Relaxed structures from a DFT study of an O vacancy near the interface of amorphous HfO2 on amorphous Al2O3

They can include metastable forms and reference structures, such as a clean host or a free molecule. Learned potentials proposed many of the starting structures, and made any amorphous part.

A periodic cell (Al52Hf40O157, charge +2), relaxed in r2SCAN:
249
Lattice="11 0 0 0 11 0 0 0 23.3476" pbc="T T T"
O 0.785 4.507 0.147
Hf 0.089 6.548 0.232
Hf 1.219 9.49 0.339
Hf 4.724 2.283 0.442
O 2.445 0.156 0.548
O 9.701 3.07 0.504
O 3.785 5.461 0.528
O 7.158 7.266 0.619
Hf 8.202 1.835 0.808
Hf 4.547 9.983 0.973
O 1.788 7.597 1.147
Hf 8.116 8.94 1.09
O 10.104 8.235 1.166
O 4.45 7.832 1.312
O 8.632 10.979 1.474
O 7.507 4.983 1.578
O 1.008 1.928 1.677
Hf 5.384 5.822 1.833
O 6.35 9.824 1.802
O 5.093 3.766 1.942
O 4.436 1.162 2.021
O 10.217 5.651 2.02
Hf 0.092 3.76 2.141
O 0.949 9.815 2.374
O 7.097 1.773 2.631
O 3.499 9.945 2.671
Hf 2.357 0.709 2.758
O 1.676 4.39 3.02
Hf 2.929 8.011 3.046
Hf 10.711 8.284 3.169
O 8.463 9.024 3.179
Hf 8.457 5.267 3.305
O 3.952 6.304 3.34
Hf 7.403 10.891 3.354
O 9.559 3.488 3.536
O 6.629 6.475 3.501
Hf 5.271 2.644 3.651
O 1.243 7.12 3.672
O 3.461 1.835 4.134
O 9.437 6.949 4.221
O 7.099 4.005 4.343
O 1.226 0.877 4.426
O 8.957 0.577 4.501
O 4.479 4.235 4.59
Hf 2.554 5.214 4.574
Hf 7.463 7.949 4.741
O 6.402 9.79 4.78
Hf 8.379 2.532 5.045
O 3.182 8.539 4.958
O 10.789 9.153 4.979
O 6.423 1.614 5.158
Hf 10.747 0.113 5.466
O 1.861 3.562 5.572
Hf 5.677 5.588 5.57
O 7.712 6.09 5.816
O 5.724 7.614 5.834
O 1.254 6.089 6.043
Hf 4.601 9.3 6.015
O 4.131 0.274 6.087
Hf 2.595 1.675 6.075
O 10.277 2.129 6.202
O 9.981 5.11 6.202
Hf 10.413 7.186 6.155
O 8.603 8.592 6.258
O 3.766 5.881 6.438
O 1.407 0.055 6.819
O 4.263 2.806 6.943
O 8.088 3.199 6.924
Hf 0.588 4.15 7.01
Hf 5.626 1.262 7.131
O 7.712 0.849 7.435
O 0.811 8.212 7.37
O 9.892 10.659 7.421
O 6.195 5.008 7.471
Hf 8.303 5.114 7.513
Hf 2.51 6.973 7.611
Hf 7.888 9.877 7.555
O 5.84 10.16 7.708
O 3.627 8.741 7.826
O 1.557 2.467 7.876
O 9.447 6.87 7.973
Hf 9.379 1.834 8.085
Hf 0.654 9.994 8.329
O 1.438 5.379 8.404
O 10.035 3.877 8.504
Hf 4.784 4.041 8.528
O 3.792 0.84 8.707
O 5.91 2.355 8.864
O 4.068 5.953 9.244
O 10.982 0.872 9.4
O 8.364 9.392 9.379
Hf 4.258 9.98 9.397
Hf 2.192 1.688 9.64
O 3.128 3.55 9.687
O 8.067 5.383 9.707
O 2.093 10.382 9.785
Hf 9.442 7.514 9.866
O 10.962 8.787 9.929
O 8.732 2.242 9.952
O 2.207 7.365 9.958
O 5.751 8.498 9.98
Hf 2.172 5.265 10.266
O 5.78 0.036 10.47
Hf 9.586 4.042 10.538
O 5.663 4.084 10.571
O 0.723 3.961 10.782
Hf 4.472 7.183 10.83
Hf 5.576 2.023 10.88
O 10.393 6.167 10.995
Al 6.922 5.136 11.1
Hf 7.172 9.681 11.055
O 3.643 9.012 11.236
Hf 10.193 0.761 11.29
Hf 1.55 8.918 11.334
O 3.691 1.656 11.359
O 8.268 7.907 11.427
O 1.222 1.526 11.724
O 8.266 0.272 11.804
O 6.135 6.5 11.905
O 10.001 2.631 12.031
O 3.168 5.926 11.973
O 10.964 10.061 12.132
O 8.179 4.55 12.168
Al 0.652 3.231 12.387
O 6.492 2.119 12.698
Al 2.698 1.258 12.803
Al 10.602 6.452 12.751
O 1.111 7.409 12.79
Al 7.404 7.367 12.931
O 6.765 9.116 12.978
O 2.152 10.413 13.161
Al 8.189 1.397 13.319
O 10.753 4.745 13.267
O 2.04 3.132 13.497
Al 2.722 6.598 13.57
O 8.999 6.647 13.625
O 9.925 0.749 13.702
O 4.184 0.681 13.766
Al 8.927 4.558 13.834
O 3.645 8.107 13.877
Al 0.362 10.598 13.855
Al 5.653 1.542 14.172
Al 3.634 9.921 14.163
O 8.77 2.836 14.309
O 4.401 5.715 14.395
O 7.074 0.496 14.508
O 6.722 7.184 14.649
Al 6.863 9.733 14.639
Al 1.646 4.126 14.943
Al 4.942 7.38 14.926
O 0.991 1.1 14.954
Al 10.317 2.044 15.006
O 1.887 5.923 15.01
O 10.891 9.583 15.226
O 5.224 9.453 15.255
O 5.307 2.783 15.372
Al 4.638 4.429 15.522
O 8.259 9.103 15.526
O 0.051 3.644 15.572
O 8.523 5.123 15.663
Al 8.3 7.179 15.664
O 3.001 10.358 15.755
O 2.993 3.878 16.099
O 10.05 7.002 16.197
Al 2.018 0.661 16.268
O 9.693 1.112 16.351
Al 9.313 10.32 16.351
Al 10.338 5.153 16.483
Al 0.101 8.38 16.516
O 4.306 7.224 16.604
O 5.738 4.845 16.914
Al 2.407 6.268 16.884
Al 4.404 10.159 16.922
O 5.217 0.668 17.237
Al 5.537 2.331 17.164
Al 7.568 4.691 17.191
O 1.672 7.906 17.191
O 7.271 2.827 17.291
O 0.86 5.462 17.344
O 7.408 7.02 17.322
Al 8.499 1.595 17.531
O 7.973 10.912 17.546
O 2.48 1.644 17.576
O 10.376 9.652 17.63
Al 5.68 7.521 17.712
Al 2.642 3.464 17.853
O 9.684 4.4 17.956
O 5.546 9.243 17.968
O 2.9 10.137 18.148
O 3.256 5.304 18.232
O 4.457 3.137 18.447
Al 5.002 4.974 18.589
Al 2.126 8.678 18.713
Al 6.881 10.174 18.686
O 1.22 3.537 18.946
Al 0.193 5.025 19.031
O 7.606 5.054 18.969
O 9.126 2.017 19.087
O 5.504 6.614 19.18
Al 7.999 6.902 19.221
Al 10.714 10.368 19.234
Al 2.733 0.524 19.255
O 0.887 0.649 19.472
Al 8.837 3.814 19.525
O 9.726 6.858 19.481
O 7.665 8.786 19.459
O 0.694 8.989 19.703
O 3.112 7.915 19.909
O 6.727 0.401 20.04
O 1.11 6.252 19.97
O 2.777 1.995 20.242
Al 1.006 2.312 20.192
O 5.379 4.457 20.327
Al 4.007 3.204 20.428
O 9.47 10.774 20.38
Al 8.276 1.273 20.513
O 10.29 4.168 20.525
Al 10.99 7.541 20.456
O 3.827 10.634 20.493
Al 2.713 6.276 20.719
O 7.851 3.038 20.824
Al 5.78 6.111 21.036
O 7.354 6.938 21.028
O 2.999 4.509 21.135
Al 4.027 8.867 21.128
Al 5.328 0.291 21.243
Al 7.309 8.683 21.198
O 5.117 2.228 21.407
O 5.718 9.363 21.497
Al 6.429 3.487 21.664
O 4.36 6.973 21.701
O 0.52 2.396 21.908
Al 9.566 10.633 22.135
O 0.074 8.076 22.166
O 8.492 1.013 22.295
Al 10.407 3.862 22.342
O 6.419 5.095 22.446
O 1.976 6.348 22.398
O 8.424 9.304 22.43
O 9.485 5.53 22.711
O 3.149 8.975 22.757
Al 2.536 4.569 22.903
O 0.105 10.948 22.887
O 5.191 0.383 23.023
O 2.862 2.796 23.228
Al 1.381 1.548 23.289
O 6.654 2.717 23.304
Al 7.821 5.745 23.32
Al 3.33 7.162 23.345

A periodic cell (Al52Hf40O157, charge +2), relaxed in r2SCAN:
249
Lattice="11 0 0 0 11 0 0 0 23.3476" pbc="T T T"
Al 3.332 7.19 0.013
O 6.646 2.761 0.059
O 0.784 4.537 0.125
Al 7.909 5.744 0.158
Hf 0.11 6.579 0.226
Hf 4.692 2.307 0.45
Hf 1.211 9.523 0.382
O 9.695 3.105 0.496
O 3.788 5.467 0.498
O 2.428 0.195 0.579
O 7.246 7.284 0.72
Hf 8.215 1.852 0.849
Hf 4.56 10.001 0.987
O 1.8 7.604 1.145
O 10.171 8.318 1.14
Hf 8.158 8.987 1.098
O 4.464 7.848 1.315
O 8.671 0.011 1.526
O 0.99 1.962 1.688
O 7.528 4.957 1.699
O 6.377 9.861 1.78
Hf 5.375 5.816 1.851
O 4.439 1.182 2.037
O 5.068 3.78 1.966
O 10.235 5.728 2.031
Hf 0.082 3.806 2.137
O 0.982 9.801 2.416
O 7.116 1.784 2.671
O 3.517 9.963 2.686
Hf 2.361 0.729 2.767
O 1.668 4.397 3.023
Hf 2.933 8.027 3.053
Hf 10.717 8.23 3.163
O 8.467 9.01 3.181
O 3.932 6.299 3.311
Hf 8.439 5.258 3.442
Hf 7.396 10.891 3.375
O 6.588 6.464 3.543
O 9.563 3.494 3.553
Hf 5.278 2.646 3.667
O 1.263 7.101 3.679
O 3.462 1.849 4.142
O 9.446 6.952 4.244
O 1.239 0.869 4.441
O 7.074 3.962 4.381
O 8.966 0.537 4.512
O 4.478 4.247 4.592
Hf 2.556 5.219 4.576
Hf 7.46 7.944 4.745
O 6.378 9.752 4.752
Hf 8.381 2.487 5.045
O 3.197 8.505 4.965
O 10.803 9.11 4.976
O 6.439 1.549 5.155
Hf 10.762 0.068 5.461
O 1.869 3.557 5.569
Hf 5.679 5.576 5.593
O 7.739 6.024 5.758
O 5.762 7.599 5.894
Hf 4.613 9.28 6.02
O 4.141 0.252 6.058
Hf 2.604 1.654 6.076
O 1.261 6.078 6.056
O 10.265 2.082 6.202
O 9.993 5.093 6.184
Hf 10.43 7.182 6.168
O 8.592 8.564 6.271
O 3.774 5.879 6.443
O 1.405 0.025 6.825
O 4.294 2.8 6.938
O 8.071 3.158 6.914
Hf 0.604 4.146 7.008
Hf 5.626 1.232 7.143
O 0.822 8.191 7.38
O 9.882 10.614 7.392
O 7.714 0.813 7.506
O 6.227 5.023 7.499
Hf 8.328 5.076 7.508
Hf 2.526 6.959 7.635
Hf 7.894 9.834 7.592
O 5.85 10.126 7.694
O 1.552 2.446 7.835
O 3.652 8.712 7.834
O 9.453 6.848 7.976
Hf 9.401 1.79 8.072
Hf 0.639 9.974 8.341
O 1.469 5.351 8.409
O 9.995 3.852 8.459
Hf 4.813 4.021 8.541
O 3.804 0.802 8.625
O 5.93 2.327 8.87
O 4.064 5.919 9.248
O 10.93 0.799 9.382
O 8.386 9.318 9.406
Hf 4.269 9.97 9.39
Hf 2.187 1.674 9.591
O 3.18 3.526 9.703
O 8.131 5.366 9.737
O 2.11 10.36 9.747
Hf 9.479 7.454 9.887
O 10.991 8.721 9.935
O 8.848 2.192 10.024
O 2.231 7.333 9.97
O 5.794 8.467 9.985
Hf 2.156 5.239 10.287
O 5.81 10.995 10.434
O 0.781 3.699 10.467
Hf 9.649 4 10.529
O 5.714 4.054 10.571
Hf 4.502 7.148 10.818
Hf 5.572 1.974 10.876
O 10.54 6.041 10.907
Al 6.981 5.08 11.13
Hf 7.175 9.623 11.07
O 3.701 1.517 11.244
O 3.668 8.984 11.22
Hf 10.117 0.82 11.305
Hf 1.565 8.953 11.335
O 8.396 7.892 11.513
O 1.254 1.384 11.569
O 8.139 0.324 11.762
O 6.223 6.47 11.924
O 3.261 5.924 11.97
Al 0.908 3.109 12.133
O 10.918 10.097 12.09
O 10.183 2.697 12.16
O 8.25 4.437 12.168
Al 2.708 1.164 12.704
Al 10.804 6.318 12.657
O 6.339 2.148 12.76
O 1.16 7.467 12.765
O 0.708 4.795 12.887
Al 7.495 7.316 12.967
O 6.799 9.077 13.011
O 2.119 10.344 13.152
Al 7.967 1.318 13.332
O 2.231 2.899 13.295
O 9.215 6.338 13.525
Al 2.719 6.598 13.52
O 4.161 0.644 13.695
O 9.683 0.653 13.678
Al 0.265 10.583 13.827
O 3.61 8.1 13.943
Al 8.819 4.5 13.955
Al 5.492 1.624 14.246
Al 3.567 9.945 14.235
O 8.52 2.766 14.287
Al 1.406 4.116 14.486
O 4.434 5.681 14.515
O 6.879 0.497 14.562
O 0.819 1.096 14.738
O 6.767 7.191 14.691
Al 6.779 9.727 14.67
Al 10.147 2.027 14.813
O 1.894 5.838 14.932
O 10.589 3.968 15.013
Al 4.927 7.372 14.966
O 10.788 9.57 15.195
O 5.146 9.432 15.319
O 4.993 2.759 15.585
O 8.183 9.139 15.587
O 8.407 5.214 15.68
O 1.918 3.071 15.83
Al 4.628 4.575 15.847
O 3.026 10.717 15.765
Al 2.128 1.256 15.947
Al 8.165 7.271 15.894
O 9.721 1.189 16.317
O 9.954 7.067 16.268
Al 9.307 10.371 16.326
Al 10.253 5.238 16.388
Al 0.054 8.438 16.522
O 4.209 7.229 16.627
Al 2.345 6.251 16.652
O 5.947 4.936 16.959
Al 4.319 10.171 16.986
O 7.259 2.723 17.137
O 3.325 4.788 17.116
O 1.619 7.865 17.15
Al 7.698 4.496 17.152
Al 5.515 2.233 17.286
O 0.819 5.386 17.268
O 5.362 0.533 17.531
Al 8.528 1.599 17.516
Al 2.205 3.433 17.53
O 7.339 7.179 17.524
O 7.99 10.945 17.529
O 2.679 1.659 17.617
O 10.35 9.695 17.628
Al 5.507 7.439 17.827
O 9.578 4.422 17.858
O 5.46 9.169 18.035
O 2.919 10.085 18.168
O 4.83 3.166 18.645
Al 6.703 10.357 18.586
Al 2.115 8.653 18.683
Al 5.681 4.764 18.786
O 1.128 3.548 18.924
O 7.476 4.821 18.933
Al 0.143 5.076 19.01
O 9.046 2.08 19.098
Al 2.776 0.566 19.177
O 5.226 6.43 19.214
Al 8.079 7.306 19.194
Al 10.737 10.425 19.218
O 0.928 0.692 19.429
O 9.751 6.904 19.436
O 7.687 9.06 19.476
Al 8.812 3.819 19.59
O 0.688 9.014 19.667
O 1.181 6.291 19.862
O 3.104 7.962 19.935
O 6.703 0.492 20.074
O 2.832 2.041 20.219
Al 1.088 2.314 20.195
Al 4.089 3.237 20.392
Al 0.038 7.564 20.433
O 9.533 10.883 20.401
O 10.259 4.314 20.498
O 3.832 10.695 20.489
Al 8.264 1.301 20.559
O 5.502 4.478 20.575
Al 2.758 6.343 20.75
O 7.271 7.079 20.842
O 7.945 3.085 20.99
O 3.034 4.564 21.058
Al 5.782 6.167 21.149
Al 3.998 8.957 21.146
Al 7.271 8.829 21.183
Al 5.308 0.378 21.27
O 5.13 2.278 21.495
O 5.685 9.43 21.557
O 4.359 7.04 21.749
Al 6.488 3.55 21.804
O 0.498 2.444 21.872
O 0.08 8.077 22.133
Al 9.579 10.666 22.142
O 8.448 0.995 22.347
Al 10.382 3.906 22.325
O 1.975 6.369 22.378
O 8.441 9.324 22.418
O 6.524 5.215 22.567
O 9.493 5.566 22.73
O 3.124 9.016 22.777
Al 2.537 4.587 22.858
O 0.112 10.991 22.904
O 5.165 0.419 23.051
O 2.831 2.82 23.203
Al 1.351 1.582 23.297

A periodic cell (Al52Hf40O157, charge +1, net moment 1 μB), relaxed in r2SCAN:
249
Lattice="11 0 0 0 11 0 0 0 23.3476" pbc="T T T"
Al 3.315 7.158 0.02
O 0.765 4.51 0.154
Hf 0.061 6.549 0.235
Hf 4.709 2.292 0.443
Hf 1.204 9.489 0.357
O 9.682 3.074 0.515
O 3.762 5.453 0.54
O 2.429 0.156 0.558
O 7.136 7.271 0.614
Hf 8.185 1.832 0.812
Hf 4.533 9.987 0.98
Hf 8.097 8.94 1.111
O 1.763 7.59 1.166
O 10.091 8.236 1.166
O 4.434 7.827 1.33
O 8.611 10.975 1.493
O 7.487 4.987 1.577
O 0.992 1.927 1.684
Hf 5.364 5.818 1.846
O 6.331 9.821 1.816
O 4.422 1.16 2.022
O 5.08 3.761 1.951
O 10.204 5.656 2.028
Hf 0.083 3.763 2.145
O 0.93 9.808 2.388
O 7.082 1.767 2.632
O 3.481 9.94 2.68
Hf 2.349 0.71 2.765
O 1.662 4.388 3.033
Hf 2.915 8.004 3.063
Hf 10.698 8.261 3.17
O 8.454 9.013 3.19
Hf 8.439 5.258 3.313
O 3.934 6.293 3.343
Hf 7.387 10.889 3.374
O 9.549 3.482 3.537
O 6.616 6.464 3.504
Hf 5.269 2.634 3.656
O 1.23 7.109 3.691
O 3.45 1.84 4.132
O 9.429 6.936 4.223
O 7.084 3.978 4.341
O 1.232 0.85 4.442
O 8.961 0.553 4.499
O 4.481 4.231 4.589
Hf 2.558 5.194 4.589
Hf 7.464 7.929 4.749
O 6.39 9.755 4.775
Hf 8.381 2.509 5.041
O 3.184 8.502 4.974
O 10.784 9.12 4.989
O 6.436 1.565 5.141
Hf 10.751 0.081 5.481
O 1.856 3.544 5.573
Hf 5.69 5.561 5.591
O 7.726 6.048 5.793
O 5.729 7.581 5.847
O 4.133 0.245 6.049
Hf 4.608 9.276 6.025
Hf 2.597 1.648 6.083
O 1.284 6.076 6.065
O 10.267 2.084 6.2
O 10.007 5.099 6.19
Hf 10.445 7.179 6.164
O 8.594 8.56 6.273
O 3.786 5.822 6.488
O 1.399 0.025 6.837
O 4.276 2.785 6.914
O 8.084 3.175 6.909
Hf 0.607 4.149 7.029
Hf 5.622 1.226 7.134
O 0.834 8.193 7.387
O 9.885 10.62 7.419
O 7.711 0.819 7.479
O 6.229 5.009 7.493
Hf 8.336 5.093 7.509
Hf 7.896 9.837 7.584
Hf 2.536 6.955 7.654
O 5.849 10.125 7.686
O 1.558 2.453 7.847
O 3.653 8.717 7.844
O 9.492 6.853 7.978
Hf 9.393 1.796 8.079
O 1.448 5.37 8.429
Hf 0.652 9.969 8.367
O 10.009 3.849 8.472
Hf 4.777 4.04 8.502
O 3.802 0.804 8.632
O 5.921 2.352 8.828
O 4.055 5.943 9.248
O 10.965 0.826 9.382
O 8.374 9.291 9.389
Hf 4.263 9.977 9.414
Hf 2.189 1.679 9.614
O 3.163 3.539 9.685
O 8.121 5.41 9.694
O 2.11 10.364 9.775
Hf 9.485 7.44 9.907
O 8.819 2.184 10.002
O 2.225 7.347 9.989
O 5.765 8.487 9.996
O 10.986 8.729 9.969
Hf 2.167 5.25 10.303
O 5.837 0.017 10.412
Hf 9.633 3.999 10.544
O 5.678 4.08 10.519
O 0.785 3.774 10.562
Hf 5.595 1.999 10.835
Hf 4.475 7.173 10.838
Al 6.944 5.12 11.049
O 10.48 6.031 10.997
Hf 7.193 9.638 11.069
O 3.725 1.553 11.243
Hf 10.175 0.822 11.309
O 3.649 9.004 11.254
Hf 1.542 8.931 11.408
O 8.375 7.9 11.502
O 1.274 1.442 11.6
O 8.231 0.274 11.773
O 6.2 6.488 11.892
O 3.228 5.941 11.995
O 10.158 2.711 12.104
O 8.163 4.409 12.077
O 10.955 10.117 12.133
Al 0.882 3.165 12.24
Al 2.752 1.211 12.721
O 6.442 2.107 12.672
Al 10.748 6.259 12.765
O 1.115 7.435 12.825
Al 7.467 7.324 12.96
O 6.79 9.078 12.996
O 0.662 4.772 13.091
O 2.121 10.431 13.185
Al 8.093 1.364 13.305
O 2.251 2.899 13.363
O 9.06 6.312 13.527
Al 2.768 6.578 13.608
O 4.224 0.639 13.668
O 9.809 0.77 13.667
Al 8.303 4.57 13.934
Al 0.322 10.683 13.885
O 3.542 8.166 13.981
Al 5.608 1.559 14.168
O 8.591 2.846 14.277
Al 3.564 9.992 14.25
O 4.502 5.851 14.398
O 7.012 0.494 14.497
Al 6.824 9.746 14.649
Al 1.56 4.057 14.687
O 6.774 7.224 14.709
O 0.856 1.192 14.886
Al 10.2 2.127 14.913
Al 4.918 7.528 15
Al 5.547 4.67 15.103
O 2.038 5.796 15.066
O 10.802 9.631 15.207
O 5.306 2.891 15.298
O 10.852 3.797 15.331
O 5.178 9.472 15.269
O 8.204 9.167 15.593
O 8.42 5.201 15.782
O 3.01 10.734 15.767
Al 8.214 7.29 15.881
Al 2.188 1.303 16.046
O 2.43 3.155 15.989
O 9.993 7.067 16.177
O 9.619 1.199 16.303
Al 9.314 10.394 16.343
Al 10.257 5.17 16.415
Al 0.067 8.445 16.496
O 4.34 7.325 16.665
Al 2.297 6.243 16.811
O 5.878 4.884 16.894
Al 4.342 10.309 16.97
O 5.252 0.78 17.099
Al 5.516 2.448 17.09
O 1.641 7.912 17.137
Al 7.665 4.646 17.337
O 0.738 5.493 17.33
O 7.26 2.842 17.352
O 7.376 7.18 17.482
Al 8.504 1.632 17.566
O 10.346 9.681 17.628
O 8.011 10.951 17.611
O 2.48 1.52 17.753
Al 2.559 3.361 17.781
Al 5.632 7.641 17.811
O 9.592 4.369 17.917
O 3.205 5.17 17.91
O 5.553 9.374 18.009
O 2.991 10.061 18.208
O 4.424 3.155 18.393
Al 4.92 4.984 18.454
Al 2.137 8.648 18.678
Al 6.924 10.206 18.735
O 1.179 3.532 18.938
Al 0.174 5.04 19.015
O 9.137 2.04 19.131
O 7.637 5.117 19.075
O 5.351 6.595 19.176
Al 10.705 10.365 19.233
Al 2.693 0.494 19.26
Al 8.022 6.952 19.28
O 9.747 6.861 19.496
O 7.671 8.825 19.542
O 0.865 0.622 19.569
Al 8.836 3.829 19.588
O 0.695 8.976 19.663
O 1.138 6.247 19.948
O 3.08 7.913 19.941
O 6.717 0.423 20.084
Al 1.011 2.303 20.2
O 2.766 1.991 20.282
O 5.37 4.437 20.259
Al 3.996 3.207 20.383
Al 0.022 7.546 20.448
O 9.457 10.766 20.39
Al 8.28 1.274 20.538
O 10.288 4.22 20.538
O 3.796 10.642 20.547
Al 2.705 6.303 20.775
O 7.861 3.041 20.874
Al 5.732 6.088 20.988
O 7.293 6.951 21.033
O 3.004 4.527 21.126
Al 3.993 8.887 21.147
Al 5.301 0.308 21.261
Al 7.266 8.69 21.256
O 5.09 2.241 21.416
Al 6.402 3.486 21.65
O 5.682 9.37 21.55
O 4.337 6.968 21.723
O 0.495 2.41 21.915
Al 9.563 10.62 22.138
O 0.074 8.081 22.162
O 8.493 1.002 22.315
Al 10.388 3.866 22.35
O 6.38 5.091 22.425
O 1.95 6.345 22.42
O 8.414 9.303 22.458
O 9.454 5.535 22.723
O 3.124 8.968 22.783
Al 2.52 4.562 22.901
O 0.094 10.949 22.902
O 5.183 0.396 23.042
O 2.839 2.797 23.238
Al 1.36 1.547 23.29
O 6.64 2.721 23.306
Al 7.779 5.743 23.309

A periodic cell (Al52Hf40O157), relaxed in r2SCAN:
249
Lattice="11 0 0 0 11 0 0 0 23.3476" pbc="T T T"
Al 3.328 7.16 0
O 0.781 4.517 0.148
Hf 0.076 6.553 0.225
Hf 1.215 9.489 0.342
Hf 4.728 2.315 0.432
O 2.445 0.16 0.547
O 9.698 3.082 0.512
O 3.776 5.457 0.526
O 7.143 7.274 0.62
Hf 8.198 1.841 0.802
Hf 4.545 9.993 0.952
Hf 8.108 8.947 1.1
O 1.778 7.589 1.153
O 10.1 8.237 1.16
O 4.447 7.833 1.31
O 8.623 10.982 1.486
O 7.508 4.994 1.569
O 1.009 1.931 1.681
Hf 5.381 5.833 1.831
O 6.342 9.831 1.798
O 5.101 3.777 1.944
O 4.43 1.185 2.013
O 10.226 5.663 2.026
Hf 0.099 3.769 2.138
O 0.954 9.798 2.381
O 7.09 1.773 2.618
O 3.505 9.95 2.658
Hf 2.369 0.717 2.758
O 1.678 4.391 3.027
Hf 2.927 8.014 3.042
Hf 10.713 8.256 3.161
O 8.461 9.018 3.179
Hf 8.45 5.261 3.308
O 3.946 6.303 3.327
Hf 7.397 10.896 3.363
O 9.562 3.484 3.527
O 6.627 6.468 3.494
Hf 5.279 2.642 3.646
O 1.248 7.108 3.681
O 3.462 1.848 4.128
O 9.437 6.939 4.213
O 7.098 3.982 4.331
O 1.247 0.849 4.433
O 8.972 0.555 4.489
O 4.49 4.24 4.581
Hf 2.567 5.208 4.584
Hf 7.472 7.935 4.738
O 6.395 9.759 4.756
O 3.192 8.525 4.947
Hf 8.393 2.51 5.035
O 10.793 9.122 4.976
O 6.446 1.567 5.127
Hf 10.764 0.082 5.476
O 1.87 3.552 5.566
Hf 5.694 5.569 5.586
O 7.731 6.057 5.786
O 5.737 7.59 5.834
O 4.143 0.25 6.034
Hf 4.612 9.282 6.014
Hf 2.608 1.653 6.083
O 1.284 6.081 6.057
O 10.276 2.088 6.187
O 10.01 5.099 6.177
Hf 10.449 7.18 6.159
O 8.602 8.566 6.26
O 3.787 5.851 6.461
O 1.406 0.025 6.829
O 4.288 2.789 6.908
O 8.087 3.177 6.898
Hf 0.611 4.149 7.02
Hf 5.632 1.227 7.127
O 0.839 8.198 7.377
O 9.894 10.623 7.409
O 7.722 0.822 7.463
O 6.23 5.01 7.479
Hf 8.342 5.095 7.503
Hf 7.906 9.839 7.576
Hf 2.535 6.961 7.655
O 5.859 10.129 7.666
O 1.563 2.453 7.836
O 3.657 8.722 7.827
O 9.502 6.854 7.965
Hf 9.402 1.798 8.076
O 1.454 5.363 8.416
Hf 0.66 9.97 8.372
O 10.013 3.848 8.46
Hf 4.793 4.033 8.509
O 3.807 0.804 8.611
O 5.936 2.344 8.822
O 4.068 5.941 9.234
O 10.976 0.827 9.372
O 8.383 9.289 9.373
Hf 4.265 9.977 9.406
Hf 2.2 1.681 9.61
O 3.166 3.545 9.666
O 8.117 5.42 9.667
O 2.121 10.369 9.763
Hf 9.487 7.43 9.905
O 8.82 2.175 9.987
O 2.223 7.342 9.954
O 5.765 8.492 9.965
O 10.99 8.727 9.964
Hf 2.171 5.254 10.297
O 5.843 0.013 10.392
O 5.688 4.072 10.512
O 0.799 3.777 10.56
Hf 9.639 3.994 10.55
Hf 5.623 1.99 10.837
Hf 4.494 7.171 10.823
Al 6.955 5.117 11.041
O 10.472 6.024 10.999
Hf 7.199 9.631 11.061
O 3.743 1.565 11.223
O 3.65 8.994 11.238
Hf 10.187 0.812 11.306
Hf 1.542 8.909 11.419
O 8.367 7.896 11.48
O 1.297 1.44 11.588
O 8.25 0.255 11.762
O 6.204 6.498 11.86
O 8.194 4.395 12.028
O 3.232 5.949 11.976
O 10.176 2.692 12.085
O 10.978 10.116 12.126
Al 0.894 3.164 12.24
Al 2.774 1.212 12.71
O 6.472 2.07 12.661
Al 10.715 6.247 12.787
O 1.098 7.427 12.8
Al 7.473 7.311 12.966
O 6.788 9.079 12.972
O 0.654 4.763 13.093
O 2.135 10.437 13.191
Al 8.113 1.334 13.318
O 2.268 2.902 13.356
O 9.021 6.346 13.532
O 4.257 0.617 13.618
Al 2.834 6.554 13.622
O 9.832 0.758 13.656
Al 8.063 4.516 13.942
Al 0.347 10.693 13.883
O 3.55 8.178 13.982
Al 5.628 1.537 14.161
O 8.614 2.826 14.261
Al 3.587 10.003 14.251
O 4.496 5.864 14.39
O 7.023 0.454 14.494
Al 1.558 4.069 14.688
O 6.766 7.325 14.727
Al 6.838 9.688 14.654
O 0.87 1.21 14.876
Al 10.208 2.145 14.904
Al 5.658 4.635 14.93
Al 4.919 7.521 15.009
O 2.039 5.807 15.057
O 10.841 9.647 15.206
O 5.266 2.831 15.304
O 5.177 9.492 15.287
O 10.872 3.793 15.356
O 8.247 9.171 15.593
O 3.059 10.799 15.758
O 8.475 5.248 15.855
Al 8.25 7.267 15.87
Al 2.196 1.339 16.039
O 2.437 3.178 15.988
O 10.035 7.089 16.18
O 9.639 1.205 16.296
Al 9.335 10.402 16.34
Al 10.274 5.178 16.428
Al 0.095 8.461 16.49
O 4.323 7.317 16.669
Al 2.336 6.261 16.798
O 5.864 4.854 16.868
Al 4.365 10.345 16.974
Al 5.528 2.473 17.079
O 1.664 7.927 17.133
O 5.301 0.788 17.236
O 7.286 2.855 17.348
Al 7.628 4.668 17.319
O 0.779 5.501 17.322
O 7.375 7.202 17.472
Al 8.523 1.641 17.557
O 10.377 9.7 17.625
O 8.032 10.96 17.61
O 2.49 1.54 17.749
Al 2.577 3.384 17.773
Al 5.634 7.644 17.796
O 3.212 5.188 17.927
O 9.68 4.376 17.97
O 5.541 9.369 18.004
O 2.995 10.079 18.193
O 4.423 3.166 18.405
Al 4.93 4.993 18.424
Al 2.153 8.663 18.668
Al 6.897 10.246 18.705
O 1.225 3.536 18.957
Al 0.211 5.021 18.995
O 9.156 2.044 19.126
O 7.667 5.136 19.055
Al 2.712 0.509 19.247
O 5.364 6.599 19.166
Al 10.723 10.377 19.229
Al 8.017 6.984 19.261
O 9.729 6.94 19.518
O 7.637 8.859 19.528
O 0.883 0.633 19.57
Al 8.869 3.846 19.572
O 0.722 8.995 19.668
O 1.132 6.256 19.943
O 3.093 7.917 19.928
O 6.729 0.435 20.092
Al 1.039 2.306 20.207
O 2.791 1.984 20.299
O 5.398 4.444 20.252
Al 4.017 3.214 20.357
Al 0.032 7.567 20.443
O 9.475 10.773 20.388
Al 8.295 1.285 20.527
O 3.819 10.642 20.534
O 10.313 4.224 20.55
Al 2.711 6.305 20.75
O 7.884 3.057 20.863
Al 5.744 6.097 20.972
O 7.294 6.973 21.026
O 3.023 4.533 21.112
Al 4.008 8.891 21.135
Al 7.268 8.713 21.241
Al 5.311 0.325 21.256
O 5.105 2.257 21.411
Al 6.419 3.503 21.63
O 5.686 9.382 21.583
O 4.348 6.976 21.711
O 0.514 2.41 21.919
Al 9.575 10.627 22.132
O 0.101 8.099 22.164
O 8.508 1.013 22.309
Al 10.404 3.87 22.344
O 6.392 5.105 22.42
O 1.962 6.347 22.405
O 8.424 9.31 22.449
O 9.466 5.547 22.722
O 3.13 8.972 22.769
Al 2.535 4.568 22.884
O 0.102 10.954 22.906
O 5.196 0.42 23.038
O 2.853 2.807 23.235
Al 1.381 1.552 23.288
O 6.661 2.737 23.294
Al 7.791 5.754 23.3
